Calculated properties

r2SCAN+rVV10, harmonic predicts that hexagonal HfTe (P$\bar{6}$m2, No. 187) (element: Te) has a root-mean-square displacement of Te along one axis at 298 K by r2SCAN of 0.065 Å.
r2SCAN, harmonic gives rhombohedral O$_6$TeW (R$\bar{3}$, No. 148) (element: Te) a root-mean-square displacement of Te along one axis at 298 K by r2SCAN of 0.05 Å.